First-principles data

Compound; Space group; Functional; Voigt–Reuss–Hill shear modulus [GPa]; E_VRH [GPa]; Single-crystal elastic constant C11 [GPa]; Single-crystal elastic constant C12 [GPa]; Single-crystal elastic constant C13 [GPa]; Single-crystal elastic constant C33 [GPa]
Rb3HCl2; P-3m1, No. 164; PET-OMAD-S (machine-learned potential); 8.11; 20.41; 22.92; 8.17; 10.26; 23.43